{"formula": "gaseous Si3Cl8⁺", "case": "doublet, cation of: octachlorotrisilane", "xc": "ωB97X-D3(BJ)", "lowest Hirshfeld spin population on one Si atom": 0.16, "highest Hirshfeld spin population on one Si atom": 0.24}
{"formula": "amorphous InGaZnO4 cooled from the melt at 3 K/ps", "case": "In atom (neighbours O at 2.05, 2.07, 2.13, 2.30, 2.39 and 2.51 Å; nearest metal Zn at 2.94 Å; 2.57 Å from the defect) at an O vacancy (charge +2; the missing O was bonded to 3 In; nearest metals In at 2.3 Å, In at 2.6 Å, In at 2.7 Å, Ga at 2.8 Å and Ga at 3.1 Å)", "xc": "HSE06 ΔSCF on r2SCAN geometries", "remark": "not checked against measurements; a learned potential made the glass; without the cell's charged background, about 0.2 eV higher per unit of positive charge", "core-level In 3d binding-energy shift (relative to its element's mean in the defect-free film) [eV]": 0.67}
{"formula": "bare Mo(110) surface", "case": "reaction Ru(tmm)(CO)3 → C7H5O3Ru* + H* (by C-H scission; Ru(tmm)(CO)3 = tricarbonyl(trimethylenemethane)ruthenium) at a full inhibitor layer of ethanol (bound by EtOH → C2H5O* + ½ H2; 5.9 per nm²), less one molecule per cell,, in-plane cell area 1.54 nm², pressure of the gas 10 Pa", "xc": "transition-state theory on optB88-vdW//r2SCAN+rVV10", "remark": "not checked against measurements; a lower path may exist; from a constrained structure, not a true saddle; the inhibitors move aside, over an unknown barrier; the reference layer relaxed to a lower form; the top may be a constrained point on the way into the layer; with estimated vibrations", "Arrhenius activation energy of the reaction from the adsorbed state (250 °C) [eV]": 1.05, "log10 of the rate constant of the reaction from the adsorbed state in s⁻¹ (250 °C)": 3.8, "log10 of the reverse rate constant in s⁻¹ (250 °C)": 4.8, "log10 of the reaction probability per collision (250 °C)": -11.1}
{"formula": "an O vacancy with added H near the interface of amorphous Al2O3 on amorphous In3GaZn2O8", "case": "0.4 Å into the amorphous In3GaZn2O8 from interface 1", "xc": "HISS", "remark": "one site in one model; shallow levels aren't counted; the passivant doesn't stay bonded at the defect; its depth differs with its charge", "stable charge across the gap of amorphous In3GaZn2O8 [e]": 3}
{"formula": "gas-phase reaction YCl3(py) → YCl3 + pyridine", "case": "py: pyridine", "xc": "PBE0-D3(BJ)", "remark": "not checked against measurements", "bond dissociation enthalpy at 298 K [kJ/mol]": 156.1, "reaction entropy at 298 K and 1 bar [J/(mol K)]": 148}
{"formula": "H-covered Si(110) with one adatom bound to each topmost Si", "case": "etch step (*Si)(*SiH)2SiF + HCl(g) → (*Si)(*SiH)SiClF + *SiH2 (HCl breaking the Si-Si chain bond), supercell cross-section 1.25 nm²", "xc": "r2SCAN+rVV10", "remark": "not checked against measurements", "adsorption energy before reaction (negative if bound) [eV]": -0.22, "reaction energy (from the separated reactants to the product) [eV]": 0.07}
{"formula": "tellurantimony (Sb2Te3)", "case": "vanadium incorporated on the antimony sublattice, Δμi = 0 for all elements, relative to the elemental phases", "xc": "r2SCAN+rVV10 with HSE06 band edges", "remark": "an unsure finite-size correction; not checked against measurements", "formation energy with Fermi level in mid gap [eV]": -1.02, "most stable charge with Fermi level in mid gap [e]": -1}
{"formula": "GaN", "case": "boron-boron pair (BGa–BGa), charge +1, spin 1/2, about C1 symmetry, nucleus: Ga with 4 N at 1.94 to 2.00 Å, 3.26 Å from the atom with the most spin", "xc": "PBEsol on HSE06 geometries", "remark": "the isotropic part lacks core polarization", "isotropic ⁶⁹Ga hyperfine coupling a [MHz]": -12.8, "axial ⁶⁹Ga hyperfine coupling b (A∥ = a + 2b) [MHz]": 0.59}
{"formula": "ZrO2 (monoclinic, (001) orientation) on SiO2 (amorphous)", "case": "mean line of the regular Si atoms inside the amorphous SiO2 in a stack", "xc": "HSE06 ΔSCF", "remark": "one small model of the interface", "core-level Si 2p binding energy (from the valence band maximum of monoclinic ZrO2, calibrated to one measured line) [eV]": 100.27}
{"formula": "polar orthorhombic Hf0.5Zr0.5O2 (space group 29) with a cation-site Ge fraction of 6.25%", "case": "uniform switching with polar-spacer interchange, (001) film, ε_biax = -3%, one quasirandom Hf15Zr15Ge2O64 cell", "xc": "r2SCAN", "remark": "not checked against measurements", "switching barrier [meV per formula unit]": 62.0, "energy of the reversed state relative to the start, with the dopants left in place [meV per formula unit]": 2.0, "spontaneous polarization (half the charge switched along c) [μC/cm²]": 55.5}
{"formula": "gas-phase dissociation SiMe3Br → SiMe3 + Br", "xc": "PBE0-D3(BJ)//ωB97X-D3(BJ)", "remark": "not checked against measurements", "bond dissociation energy at 0 K [eV]": 4.25}
{"formula": "amorphous indium gallium zinc oxide with an atomic ratio of In:Ga:Zn = 4:2:3", "case": "Zn atom (bonded to 4 O; 3.21 Å from the defect) at an O vacancy holding one H (charge +1; as H on metal; the missing O was bonded to 3 In and 1 Zn; nearest metals In at 1.9 Å, Zn at 2.0 Å, In at 2.5 Å, In at 3.1 Å and Zn at 3.5 Å)", "xc": "r2SCAN", "remark": "not checked against measurements; a learned potential made the glass; without the cell's charged background, about 0.2 eV higher per unit of positive charge; with the core hole its sign may differ", "initial-state Zn 1s binding-energy shift (relative to its element's mean in the defect-free film) [eV]": -0.30, "initial-state Zn 1s binding-energy shift (relative to the same atom without the defect) [eV]": -0.40}